HSE06 on r2SCAN geometries gives an O atom (bonded to 2 In, 1 Ga and 1 Zn; 2.46 Å from the defect) at an O vacancy holding one H (charge -1; as H on metal; the missing O was bonded to 2 In and 2 Zn; nearest metals Zn at 1.7 Å, Zn at 1.9 Å, In at 2.7 Å, In at 2.7 Å and Ga at 3.2 Å) in a-InGaZnO4 (cooling rate 270 K/ps) (remark: such values missed their lab check; a learned potential made the glass; metals trap two of the electrons, and in HSE06 such forms are almost never as stable as charge +1; includes a lasting rearrangement of the glass) a quadrupole coupling C_Q of ¹⁷O of 2.87 MHz.